compound  space group  case  method  remark  result
Mg3Nb6O11  P-3m1  Se substituting for Mg (6-fold site), 1 in 6  r2SCAN+rVV10  -  total spin moment per cell 2 μ_B; max. atomic spin moment m_s 0.119 μ_B
CaIn2PbBr6  R3  neutral indium monovacancy (site 2 of 2), 30-atom cell  r2SCAN meta-GGA  -  total spin moment per cell 1 μ_B; max. atomic spin moment m_s 0.373 μ_B
wurtzite-stannite CZGS  -  platinum incorporated on the copper sublattice, 1 in 8  r2SCAN meta-GGA  -  total spin moment per cell 1 μ_B; max. atomic spin moment m_s 0.339 μ_B
MoO2Cl2 (molybdenum dioxydichloride)  -  nitrogen incorporated on the oxygen sublattice (site 2 of 2) in a sheet, 1 in 8  r2SCAN+rVV10  -  total spin moment per cell 1 μ_B; max. atomic spin moment m_s 0.400 μ_B
TaVO5  Pnma  arsenic incorporated on the oxygen sublattice (site 1 of 4), 1 in 20  LDA+U  doubtful  total spin moment per cell 0.500 μ_B; max. atomic spin moment m_s 0.294 μ_B
cubic indium digermanate  -  rhenium incorporated on the indium sublattice, 1 in 8  DFT (PBEsol)  doubtful  total spin moment per cell 0.111 μ_B; max. atomic spin moment m_s 0.073 μ_B
ordered Sn0.25Si0.25Ge0.5  Pmc2_1  neutral germanium monovacancy (site 1 of 2), 32-atom cell  r2SCAN meta-GGA  doubtful: the moment doesn't fit the electron count, so bands are partly filled on this k-mesh  total spin moment per cell 0.751 μ_B; max. atomic spin moment m_s 0.237 μ_B
rhombohedral aluminum trifluoride  -  oxygen incorporated on the fluorine sublattice, 1 in 24  PBEsol+SOC  -  total spin moment per cell 1 μ_B; max. atomic spin moment m_s 0.710 μ_B; magnitude of the largest atomic orbital magnetic moment 0.004 μ_B
PtS  P42/mmc  Ag substituting for Pt, 1 in 16  TASK  doubtful: the moment doesn't fit the electron count, so bands are partly filled on this k-mesh  total spin moment per cell 0.778 μ_B; max. atomic spin moment m_s 0.170 μ_B
NaNiAsO4  P-1  neutral oxygen monovacancy (3-fold site), 42-atom cell  r2SCAN+rVV10  -  total spin moment per cell 12 μ_B; max. atomic spin moment m_s 1.683 μ_B
Hf4ZrS2Se8  P3m1  neutral Zr interstitial, 45-atom cell  DFT (PBEsol)  doubtful  total spin moment per cell 0.213 μ_B; max. atomic spin moment m_s 0.044 μ_B
SrZnO2 (strontium zincate)  R-3m  phosphorus incorporated on the oxygen sublattice, 1 in 14  DFT (PBEsol)  -  total spin moment per cell 1 μ_B; max. atomic spin moment m_s 0.264 μ_B
MnBiVO5  P1  chromium incorporated on the manganese sublattice, 1 in 4  r2SCAN meta-GGA  doubtful: the cell isn't fully relaxed  total spin moment per cell 1 μ_B; max. atomic spin moment m_s 4.240 μ_B
MgSc2GeO6  R3  antimony incorporated on the germanium sublattice, 25% Sb  r2SCAN meta-GGA  -  total spin moment per cell 1 μ_B; max. atomic spin moment m_s 0.198 μ_B
chalcopyrite silver indium diselenide  -  molybdenum incorporated on the indium sublattice, 1 in 8  BLYP  -  total spin moment per cell 1.076 μ_B; max. atomic spin moment m_s 0.816 μ_B
GaSe (gallium(II) selenide)  P-6m2  magnesium incorporated on the gallium sublattice (site 1 of 2), 1 in 16  rev-vdW-DF2  doubtful  total spin moment per cell 0.221 μ_B; max. atomic spin moment m_s 0.024 μ_B
GaAl5P3As3  Pmm2  neutral Al vacancy (site 1 of 5), 24-atom cell  HSE06 hybrid DFT  doubtful  total spin moment per cell 0.250 μ_B; max. atomic spin moment m_s 0.022 μ_B
GeO (germanium(II) oxide)  Pca2_1  bromine incorporated on the oxygen sublattice, 1 in 16  optB86b-vdW  -  total spin moment per cell 0.999 μ_B; max. atomic spin moment m_s 0.229 μ_B
MnGa  R-3m  lead incorporated on the gallium sublattice (site 2 of 3), 1 in 13  DFT (PBEsol)  doubtful  total spin moment per cell 21.67 μ_B
Sc2CdSe4  I41/amd  Ti substituting for Sc, 1 in 8  HISS  doubtful  total spin moment per cell 1 μ_B
cubic magnesium fluorozirconate  -  vanadium incorporated on the zirconium sublattice, 1 in 4  PBEsol+SOC  -  total spin moment per cell 0.999 μ_B; max. atomic spin moment m_s 0.957 μ_B; magnitude of the largest atomic orbital magnetic moment 0.477 μ_B
Te2SeO7  -  bismuth incorporated on the tellurium sublattice in a sheet, 1 in 8  DFT (PBEsol)  doubtful: the moment doesn't fit the electron count, so bands are partly filled on this k-mesh  total spin moment per cell 0.553 μ_B; max. atomic spin moment m_s 0.034 μ_B
CaV2O5  P21/m  Se substituting for O (next to 3 V), 1 in 20  MS-B86bl  -  total spin moment per cell 0.004 μ_B; max. atomic spin moment m_s 0.999 μ_B
ordered In0.25Ga0.75Se0.875S0.125  P3m1  chlorine incorporated on the selenium sublattice (site 3 of 7), 1 in 21  r2SCAN+D3(BJ)  doubtful  total spin moment per cell 0.250 μ_B; max. atomic spin moment m_s 0.023 μ_B